Calculated properties

Calculations on an O atom (bonded to 2 In, 1 Ga and 1 Zn; 3.31 Å from the defect) at an O vacancy holding two H (charge 0; as two H on metals; the missing O was bonded to 3 In and 1 Ga; nearest metals Ga at 1.7 Å, In at 2.1 Å, In at 2.3 Å, In at 2.6 Å and Zn at 3.4 Å) in amorphous InGaZnO$_4$ with r2SCAN (remark: such values missed their lab check; a learned potential made the glass) yield an oxygen-17 quadrupolar coupling C_Q of 2.27 MHz and an EFG asymmetry parameter η of 0.73.